Simulation summary

CH3CH(CH2)CH3 loss from adsorbed Al(CH3CH(CH2)CH3)(Cp) to give Al(Cp)* + CH3CH(CH2)CH3* on Al-terminated NiAl(100) / rev-vdW-DF2 / Al-C distance in the transition state (breaking bond) 3.60 Å / magnitude of the transition state's imaginary frequency (rigid slab) 56 cm-1 / net Bader charge on the adsorbate in the transition state -3.32 e / zero-point correction to the forward barrier -0.03 eV